Task: estimate the r²SCAN+rVV10 result for Sb2Te3 monolayer on an Ag(110) electrode.
Answer: ideal work of separation (unrelaxed) 0.900 J/m², interfacial spacing 2.36 angstrom, work function Φ of the contact 4.20 eV and E_vac(with sheet) − E_vac(without sheet) 0.0130 eV

Q: What does r²SCAN+rVV10 give for WS2 monolayer on a NbS2 electrode?
A: The ideal work of separation (unrelaxed) is 0.310 J/m², the interfacial spacing is 3.28 angstrom, the work function Φ of the contact is 6.29 eV and the E_vac(with sheet) − E_vac(without sheet) is -0.493 eV.